Computed values

- AgLaPt2Al2 (space group P-3m1): r2SCAN volume 19.3 Å3/atom
- V2Sn2S3Se5 (space group #156), FM: r²SCAN+D3(BJ) (remark: doubtful: it includes the strain energy of another functional's geometry) formation energy -0.65 eV per atom
- Be2C3 (space group #58): MACE-MPA-0 (machine-learned potential) (remark: doubtful: it relaxed to a cell whose proportions differ from the given one's by over 8%; without LO-TO splitting) ω_max(Γ) 1477 cm-1
- Cd4ZnSe3STe (space group C2), C2 order with 50% unlike pairs: HSE06 theoretical band-gap energy 1.37 eV
- Ca2TiO4 (space group #91): N12 reciprocal of the direction-averaged inverse hole effective mass 2.263 m0
- WFe5 (space group #189): PBEsol (remark: doubtful) volume 11.0 Å3/atom
- MgZn3Se4 (space group P-43m): HSE06 calculated density 4.648 g/cc, average nearest-neighbor distance 2.487 Å, lattice parameter along the a axis 5.765 Å, average distance from the Se site to its 4 nearest neighbors 2.497 Å
- CaPbMo2O8 (space group I-4): LDA (remark: doubtful: it includes the strain energy of another functional's geometry) formation energy -2.49 eV per atom
- Y5PAs4 (space group Immm), +2.4% biaxial strain in the (001) plane: r2SCAN volume 25.2 Å3/atom
- HfTi4MoSi4 (space group #83): PBEsol volume 15.0 Å3/atom
- Sn4S5Te3 (space group #156), -2% uniaxial deformation along [1-100]: r²SCAN+D3(BJ) volume 26.1 Å3/atom
- Mg7S5SeTe (space group #160): MACE-MPA-0 (machine-learned potential) lowest q = 0 optical phonon frequency ν_opt (minus sign if imaginary) 47.47 cm-1